* Sc3Cu6Ga5 (C2/m), neutral Sc vacancy (12-fold site), 28-atom cell, from the pure elements: DFT (PBEsol) defect formation energy 2.99 eV